rev-vdW-DF2 gives adsorbed CH3C(CH3)N on Si-terminated Mo3Si(110) (remark: this method missed its lab check) a formation energy relative to CH4(g), NH3(g) and H2(g) of 1.85 eV.

rev-vdW-DF2 predicts that iPr-amd adsorbed on Cu(111) (iPr-amd: N,N'-diisopropylacetamidinate) (remark: this method missed its lab check) has a formation energy relative to CH4(g), NH3(g) and H2(g) of 6.01 eV.

HSE06 gives a Si vacancy near the interface of coherently strained Si0.5Ge0.5 on a Si(001) substrate (2.0 Å into the Si from interface 1, at a site bonded to 4 Si, Fermi level at the VBM of Si0.5Ge0.5, against Si) (remark: one site in one model; a nearby site is lower; a lower state of another sort isn't counted; not checked against measurements) a ΔE_f, charge state +2 of 4.90 eV, a ΔE_f, charge state +1 of 4.48 eV, a ΔE_f, charge state 0 of 4.18 eV and a ΔE_f, charge state -1 of 4.41 eV.

RPBE//rev-vdW-DF2 gives TaI adsorbed on Si-terminated TaSi2(10-12) (remark: the same calculation in rev-vdW-DF2 missed its lab check) a reaction energy of formation from solid tantalum, gaseous HI and gaseous H2 of -1.62 eV.